PBEsol predicts that BaSrLaRuO6 (space group R3, no. 146) (+3% uniaxial strain along [11-20]) (remark: not the ground state) has a cell volume per atom of 15.0 Å³/atom.